DFT results

bare Cu(111) surface, reaction Ru(EtCp)(NC4H4) → C11H12NRu* + H* (by C-H scission; Ru(EtCp)(NC4H4) = (ethylcyclopentadienyl)(pyrrolyl)ruthenium) at a full inhibitor layer of butanethiol (bound by BuSH → C4H9S* + ½ H2; 6.1 per nm²), 1.48 nm² cell by optB88-vdW//r2SCAN+rVV10 (remark: not checked against measurements; a surface atom is drawn up, over an unknown barrier; from a constrained structure, not a true saddle) -> transition-state energy relative to the separated reactants 3.92 eV, activation energy from the adsorbed state 4.49 eV, shift of the transition-state energy by the inhibitor, inhibited less uninhibited surface, each at its best site 3.47 eV
bare Mo(110) surface, reaction C4H10O3P* + H2 → BuPO3H2 + H* at a full inhibitor layer of butylphosphonic acid (bound by BuPO3H2 → PC4H10O3* + ½ H2; 5.9 per nm²), 1.54 nm² cell by optB88-vdW//r2SCAN+rVV10 (remark: r2SCAN+rVV10 missed its lab check on layers' densities and losses; other bonds change too) -> energy change of reaction from isolated reactants to adsorbed products 1.22 eV, overall energy change of reaction from isolated reactants to isolated products 1.12 eV, ΔE_des (gaseous product) -0.10 eV
amorphous WO₃ surface bearing 4.1 OH groups per square nanometer, a model of the native oxide on W metal, reaction O-[C6H11]* + Ru(EtCp)2 → O-Ru(EtCp)* + [C6H11]EtCp (Ru(EtCp)2 = bis(ethylcyclopentadienyl)ruthenium) at a full inhibitor layer of 3-hexyne (bound by hexyne + H* → C6H11*; 2.7 per nm²), less one molecule per cell,, 1.46 nm² cell by r2SCAN+rVV10 (remark: not checked against measurements; from a constrained structure, not a true saddle; one patch of a glass that a learned potential made) -> transition-state energy relative to the separated reactants 4.24 eV, activation energy from the adsorbed state 5.19 eV
clean TiN(100), reaction Ru(tmm)(CO)3 → Ru(tmm)(CO)2* + CO* (Ru(tmm)(CO)3 = tricarbonyl(trimethylenemethane)ruthenium) at a full inhibitor layer of diethyl sulfide (bound by Et2S → C2H5S* + C2H5*; 2.2 per nm²), less one molecule per cell,, 1.78 nm² cell, gas at 10 Pa by transition-state theory on optB88-vdW//r2SCAN+rVV10 (remark: not checked against measurements; from a constrained structure, not a true saddle; with estimated vibrations) -> Arrhenius activation energy E_a with the adsorbed state as initial state, T = 250 °C 0.64 eV, decadic logarithm of the rate coefficient in s⁻¹ for reaction out of the adsorbed state at 250 °C 6.9, log10 of the reverse rate constant in s⁻¹ at 250 °C 7.6, log10 of the site-normalised forward rate (s⁻¹) at 250 °C, reverse step neglected 3.0
bare Ru(0001) surface, reaction TiBr4 → TiBr3* + Br* at a full inhibitor layer of (dimethylamino)trimethylsilane (bound by SiMe3(NMe2) → SiC5H14N* + ½ H2; 1.9 per nm²), less one molecule per cell,, 1.57 nm² cell by optB88-vdW//r2SCAN+rVV10 (remark: not checked against measurements; other bonds change too; the inhibitors move aside, over an unknown barrier) -> energy change of reaction from isolated reactants to adsorbed products -3.61 eV
4H-SiC(0001), with one H on each top Si atom, reaction Si-H* + Mo(PhEt)2 → Si-Mo(PhEt)(PhEt·H)* (Mo(PhEt)2 = bis(ethylbenzene)molybdenum), 0.98 nm² cell by r2SCAN+rVV10 (remark: not checked against measurements; a structure isn't fully relaxed; on the hexagonally stacked one of this polytype's two terraces; other bonds change too) -> energy change of reaction from isolated reactants to adsorbed products 2.39 eV
bare Ru(0001) versus amorphous TiO2 with 4.1 OH per nm², initial uptake of bis(acetylacetonato)dicarbonylruthenium with no inhibitor, precursor at 10 Pa by transition-state theory on rev-vdW-DF2//r2SCAN+rVV10 (no better than guessing on published processes) (remark: this method missed its lab check on sticking probabilities; first steps on ideal surfaces, not a film's selectivity; one patch of a glass that a learned potential made; the limits are for a further step that takes 1 s or no time; this approach missed its lab check on selectivity; uptake on Ru(0001) may be too high) -> log10 uptake-rate ratio, Ru(0001) over TiO₂, at 150 °C (lower bound) 4.7, log10 uptake-rate ratio, Ru(0001) over TiO₂, at 250 °C (lower bound) 5.2, log10 uptake-rate ratio, Ru(0001) over TiO₂, at 350 °C (lower bound) 5.5, upper limit of log10 of the uptake rate on Ru(0001) over that on TiO₂ at 150 °C 14.5, upper limit of log10 of the uptake rate on Ru(0001) over that on TiO₂ at 250 °C 14.3, upper limit of log10 of the uptake rate on Ru(0001) over that on TiO₂ at 350 °C 13.1
amorphous InGaZnO₄ with 6.9 OH/nm², reaction O-H* + HfCp(NMe2)3 → O-Hf(NMe2)3* + CpH (HfCp(NMe2)3 = (cyclopentadienyl)tris(dimethylamido)hafnium), 1.16 nm² cell by optB88-vdW//r2SCAN+rVV10 (remark: r2SCAN+rVV10 missed its lab check on barriers; a higher saddle may lie on the way; crowded by its periodic images; one patch of a glass that a learned potential made; the slab has a lower form) -> activation energy from the adsorbed state 0.79 eV, transition-state energy relative to the separated reactants -1.78 eV
a-Si₃N₄ surface at coverages of 4.3 nm⁻² for F and 4.3 nm⁻² for NH, reaction Ru(dmbd)(CO)3 → Ru(dmbd)(CO)2* + CO (Ru(dmbd)(CO)3 = tricarbonyl(2,3-dimethylbutadiene)ruthenium), 1.16 nm² cell, gas at 10 Pa by transition-state theory on rev-vdW-DF2//r2SCAN+rVV10 (remark: this method missed its lab check on sticking probabilities; a higher saddle may lie on the way; an unconfirmed saddle; an upper limit; its edge-sharing tetrahedra may be unusually reactive; one patch of a glass that a learned potential made; the slab has a lower form) -> log10 of the site-normalized net reaction rate in s⁻¹ at 150 °C, with competing channels neglected -14.4, log10 of the site-normalized net reaction rate in s⁻¹ at 250 °C, with competing channels neglected -11.7, log10 of the site-normalized net reaction rate in s⁻¹ at 350 °C, with competing channels neglected -9.9, log10 of the site-normalized net reaction rate in s⁻¹ at 450 °C, with competing channels neglected -8.6
bare cubic TaN(100), distorted, MoCl5 adsorbed on a full inhibitor layer of (dimethylamino)trimethylsilane (bound by SiMe3(NMe2) → SiC5H14N* + ½ H2; 1.9 per nm²), 1.54 nm² cell by r2SCAN+rVV10 (remark: its electronic state is in doubt; the ideal slab's distortion is peculiar to this cell) -> shortest Cl–Ta distance between the molecule and the surface (Cl in the molecule, Ta in the surface) 2.44 Å, precursor Mo height above the top non-hydrogen atom of the undisturbed layer -2.8 Å, net QTAIM (Bader) charge of the adsorbed species -1.81 e
hydroxylated monoclinic HfO₂(-111) slab with a terminal OH density of 2.3 nm⁻² and a bridging OH density of 2.3 nm⁻², MoO2Cl2 adsorbed on a full inhibitor layer of (dimethylamino)trimethylsilane (bound by SiMe3(NMe2) + H* → SiC3H9* + C2H7N; 3.1 per nm²), less one molecule per cell,, 1.31 nm² cell by transition-state theory on optB88-vdW//r2SCAN+rVV10 (remark: not checked against measurements; the reference layer relaxed to a lower form; with estimated vibrations) -> Arrhenius activation energy for molecular desorption (400 °C) 1.64 eV, log10 of the rate coefficient for molecular desorption in s⁻¹ at 250 °C 1.3, log10 of the rate coefficient for molecular desorption in s⁻¹ at 400 °C 4.8, log10 of the rate coefficient for molecular desorption in s⁻¹ at 550 °C 7.0
Si-CH₃-terminated amorphous SiO₂ (4.1 groups per nm²), (1-ethyl-1,4-cyclohexadiene)(ethylbenzene)ruthenium adsorbed, 1.45 nm² cell by r2SCAN+rVV10 (remark: not checked against measurements; one patch of a glass that a learned potential made; the slab may have a lower form) -> molecular adsorption energy, E(surface + molecule) − E(surface) − E(molecule) -0.73 eV
amorphous MoO₃ with 4.1 × 10¹⁴ OH/cm² (model of Mo native oxide), reaction O-H* + MoO2Cl2 → O-MoO2Cl* + HCl at a full inhibitor layer of ethanol (bound by EtOH + OH* → C2H5O* + H2O; 3.4 per nm²), 1.46 nm² cell by rev-vdW-DF2//r2SCAN+rVV10 (remark: not checked against measurements; from a constrained structure, not a true saddle; one patch of a glass that a learned potential made) -> transition-state energy relative to the separated reactants 0.24 eV, activation energy from the adsorbed state 0.88 eV, shift of the transition-state energy by the inhibitor, inhibited less uninhibited surface, each at its best site 0.07 eV
O-MoOF₃*-bearing amorphous Al₂O₃ surface with 7.2 OH per nm², made by O-H* + MoOF₄ → O-MoOF₃* + HF, reaction MoOF3* + H2 → MoHF3(OH)*, 1.11 nm² cell by r2SCAN+rVV10 (remark: one patch of a glass that a learned potential made; the slab has a lower form) -> product-state length of the newly formed H–O bond 0.98 Å, product-state length of the newly formed Mo–H bond 1.68 Å
non-crystalline RuO₂ skin on Ru(0001) carrying 3.8 OH groups per nm² (native oxide of ruthenium, modelled), reaction hexyne → C6H10* (in which the surface's O-H bond parts; hexyne = 3-hexyne), 1.57 nm² cell, gas at 10 Pa by transition-state theory on r2SCAN+rVV10 (remark: this method missed its lab check on sticking probabilities; one patch of a glass that a learned potential made; the saddle covers only part of the step) -> log10 of the site-normalized net reaction rate in s⁻¹ at 150 °C, with competing channels neglected -0.1, log10 of the site-normalized net reaction rate in s⁻¹ at 250 °C, with competing channels neglected 0.6, log10 of the site-normalized net reaction rate in s⁻¹ at 350 °C, with competing channels neglected 0.4, log10 of the site-normalized net reaction rate in s⁻¹ at 450 °C, with competing channels neglected 0.2
Si(100)(2×1) saturated with one NH₂/H pair per dimer (all NH₂ on one side of the row), reaction Si-H* + HfCp(NMe2)3 → Si-Hf(C5H5)(NMe2)2* + HNMe2 (HfCp(NMe2)3 = (cyclopentadienyl)tris(dimethylamido)hafnium), 1.18 nm² cell, gas at 10 Pa by transition-state theory on r2SCAN+rVV10 (remark: this method missed its lab check on sticking probabilities; a lower path may exist; with estimated vibrations) -> log10 of the site-normalized net reaction rate in s⁻¹ at 150 °C, with competing channels neglected -6.3, log10 of the site-normalized net reaction rate in s⁻¹ at 250 °C, with competing channels neglected -6.1, log10 of the site-normalized net reaction rate in s⁻¹ at 350 °C, with competing channels neglected -5.9, log10 of the site-normalized net reaction rate in s⁻¹ at 450 °C, with competing channels neglected -5.8
hydroxylated monoclinic ZrO2(-111), with 4.5 bridging OH per nm², carrying the product of O-H* + MoCp2H2 → O-MoH2(C5H5)* + CpH, reaction MoH2(C5H5)* + H2 → MoH3* + CpH, 1.33 nm² cell by HSE06-D3(BJ)//r2SCAN+rVV10 (remark: not checked against measurements; the saddle covers only part of the step) -> activation energy from the adsorbed state 0.56 eV, transition-state energy relative to the separated reactants 0.39 eV, largest step barrier relative to a minimum on the path 0.60 eV
bare W(110) surface, tetrakis(dimethylamido)hafnium adsorbed on a full inhibitor layer of (tert-butyl)(dimethylamino)dimethylsilane (bound by SiMe2(tBu)(NMe2) → SiC8H20N* + ½ H2; 2.0 per nm²), less one molecule per cell,, 1.48 nm² cell by r2SCAN+rVV10 (remark: not checked against measurements) -> molecular adsorption energy, E(surface + molecule) − E(surface) − E(molecule) -1.17 eV
Cu2O(100) with 5.6 bridging OH per nm² (a model of copper's native oxide), carrying the product of O-H* + Mo(NtBu)2(NMe2)2 → O-Mo(NtBu)2(NMe2)* + HNMe2, reaction Mo(NtBu)2(NMe2)* + H2 → MoH(NtBu)(NHtBu)(NMe2)*, 1.43 nm² cell, gas at 10 Pa by transition-state theory on rev-vdW-DF2//r2SCAN+rVV10 (remark: not checked against measurements; a higher saddle may lie on the way; the product can fall back, so it assumes a further step that takes 1 s; with estimated vibrations) -> log10 of the site-normalized net reaction rate in s⁻¹ at 150 °C, with competing channels neglected -15.8, log10 of the site-normalized net reaction rate in s⁻¹ at 250 °C, with competing channels neglected -15.1, log10 of the site-normalized net reaction rate in s⁻¹ at 350 °C, with competing channels neglected -14.5, log10 of the site-normalized net reaction rate in s⁻¹ at 450 °C, with competing channels neglected -14.2
amorphous Ta2O5 with 4.7 OH per nm², carrying the product of O-H* + Ru(cymene)(chd) → O-Ru(cymene)(chd·H)*, reaction Ru(cymene)(chd·H)* + H2 → RuH(cymene)* + chd·H2, 1.27 nm² cell by r2SCAN+rVV10 (remark: not checked against measurements; a higher saddle may lie on the way; a lower path may exist; one patch of a glass that a learned potential made; other bonds change too; the saddle may be that of another motion; the slab has a lower form) -> activation energy from the adsorbed state 1.04 eV, transition-state energy relative to the separated reactants 0.91 eV, largest step barrier relative to a minimum on the path 1.30 eV
(0001) facet of wurtzite-type ZnO bearing 5.6 bridging hydroxyl (OH) groups per square nanometer, reaction HfCl4 → HfCl3* + Cl* at a full inhibitor layer of (dimethylamino)trimethylsilane (bound by SiMe3(NMe2) + H* → SiC3H9* + C2H7N; 2.8 per nm²), 1.44 nm² cell, gas at 10 Pa by transition-state theory on r2SCAN+rVV10 (remark: not checked against measurements; a product has no bond to the surface, and might desorb; a surface atom is drawn up, over an unknown barrier; the polar slab has an unscreened field; the product can fall back, so it assumes a further step that takes 1 s; with estimated vibrations) -> log10 of the site-normalized net reaction rate in s⁻¹ at 150 °C, with competing channels neglected -9.9, log10 of the site-normalized net reaction rate in s⁻¹ at 250 °C, with competing channels neglected -8.4, log10 of the site-normalized net reaction rate in s⁻¹ at 350 °C, with competing channels neglected -8.8
rutile SnO₂(110) bearing 4.7 on-top (terminal) OH and 4.7 bridging OH per square nanometre, reaction O-H* + MoOCl4 → O-MoOCl3* + HCl, 1.29 nm² cell by r2SCAN+rVV10 (remark: not checked against measurements; other bonds change too; sensitive to the slab's thickness) -> energy change of reaction from isolated reactants to adsorbed products -0.66 eV, overall energy change of reaction from isolated reactants to isolated products -0.18 eV, ΔE_des (gaseous product) 0.48 eV
w-CoO(0001) with a bridging OH density of 5.7 × 10¹⁴ cm⁻² (Co native oxide model), reaction [C4H9S]* + MoO2Cl2 → Cl* + [C4H9S]MoO2Cl at a full inhibitor layer of butanethiol (bound by BuSH + OH* → C4H9S* + H2O; 5.7 per nm²), less one molecule per cell,, 1.40 nm² cell by HSE06-D3(BJ)//r2SCAN+rVV10 (remark: not checked against measurements; its electronic state is in doubt; other bonds change too) -> energy change of reaction from isolated reactants to adsorbed products -0.27 eV
OH/H-terminated Si₀.₅Ge₀.₅(100) (Si-OH and Ge-H on every dimer, alternating from side to side along the row), reaction O-H* + MoCl5 → O-MoCl4* + HCl, 1.22 nm² cell by HSE06-D3(BJ)//r2SCAN+rVV10 (remark: not checked against measurements; one random arrangement of the alloy) -> energy change of reaction from isolated reactants to adsorbed products -1.38 eV, overall energy change of reaction from isolated reactants to isolated products -1.08 eV, ΔE_des (gaseous product) 0.30 eV